Simulation summary

At the HSE06 level, Mg on Si's site next to interstitial F in 4H-SiC (space group P63mc) (4H polytype, charge +1, spin 1, on the quasi-cubic site of Si, about Cs symmetry, nucleus: Si with 4 C at 1.85 to 1.89 Å, 1.85 Å from the atom with the most spin, mean of 2 alike, the lower in isotropic coupling's size of 2 such) (remark: the isotropic part lacks core polarization) shows a principal ²⁹Si hyperfine value (smallest in size) of 13.6 MHz, a principal ²⁹Si hyperfine value (middle in size) of 14.1 MHz and a principal ²⁹Si hyperfine value (largest in size) of 14.2 MHz.
According to HSE06, Co at an interstitial site in Si (charge 0, spin 1/2, about D3d symmetry, nucleus: Si with 4 Si at 2.33 to 2.36 Å, 4.49 Å from the atom with the most spin, mean of 6 alike) (remark: not HSE06's ground state; the isotropic part lacks core polarization) has a principal ²⁹Si hyperfine value (smallest in size) of -1.69 MHz, a principal ²⁹Si hyperfine value (middle in size) of -1.87 MHz and a principal ²⁹Si hyperfine value (largest in size) of -3.11 MHz.